Computed values

Crystal  Space group  Functional  Result
yttrium nickel palladium silicide (YNiPdSi2)  I-4m2  r2SCAN meta-GGA  average Bader volume per Y atom 14.7 Å³; average Bader volume per Ni atom 14.1 Å³; average Bader volume per Pd atom 19.1 Å³; average Bader volume per Si atom 15.9 Å³
Nb4FeBi2  I4/mcm  r2SCAN meta-GGA  average Bader volume per Nb atom 16.9 Å³; average Bader volume per Fe atom 13.6 Å³; average Bader volume per Bi atom 30.1 Å³
RbV2O4(IO3)3  Ima2  r2SCAN meta-GGA  average Bader volume per Rb atom 27.9 Å³; average Bader volume per V atom 6.5 Å³; average Bader volume per I atom 15.3 Å³; average Bader volume per O atom 15.3 Å³
sodium copper aluminum phosphide (Na2CuAlP2)  Ibam  r2SCAN meta-GGA  average Bader volume per Na atom 9.6 Å³; average Bader volume per Cu atom 14.2 Å³; average Bader volume per Al atom 5.7 Å³; average Bader volume per P atom 34.4 Å³
Ta4Mn3Co intermetallic  Pmmm  r2SCAN meta-GGA  average Bader volume per Ta atom 14.6 Å³; average Bader volume per Mn atom 13.9 Å³; average Bader volume per Co atom 13.9 Å³
FrIn(SeO4)2  P-3  r2SCAN meta-GGA  average Bader volume per Fr atom 41.9 Å³; average Bader volume per In atom 11.4 Å³; average Bader volume per Se atom 8.5 Å³; average Bader volume per O atom 17.1 Å³
thallium uranium chloride (TlUCl6)  C2/m  r²SCAN+rVV10  average Bader volume per Tl atom 32.3 Å³; average Bader volume per U atom 17.2 Å³; average Bader volume per Cl atom 31.3 Å³
Pd6AlSn2 intermetallic  P-62m  r2SCAN meta-GGA  average Bader volume per Pd atom 18.0 Å³; average Bader volume per Al atom 5.6 Å³; average Bader volume per Sn atom 16.4 Å³
C9H9CuNO2S  P-1  r²SCAN+rVV10  average Bader volume per N atom 11.3 Å³; average Bader volume per H atom 6.4 Å³; average Bader volume per Cu atom 11.2 Å³; average Bader volume per C atom 9.8 Å³; average Bader volume per O atom 12.4 Å³; average Bader volume per S atom 25.5 Å³
Zr2PdBe2  P4/mbm  r2SCAN meta-GGA  average Bader volume per Zr atom 15.1 Å³; average Bader volume per Pd atom 26.1 Å³; average Bader volume per Be atom 9.1 Å³
SrTe3O8  P42/m  r2SCAN meta-GGA  average Bader volume per Sr atom 16.1 Å³; average Bader volume per Te atom 13.4 Å³; average Bader volume per O atom 12.9 Å³
Au5In2  C2/m  r2SCAN meta-GGA  average Bader volume per Au atom 20.5 Å³; average Bader volume per In atom 17.1 Å³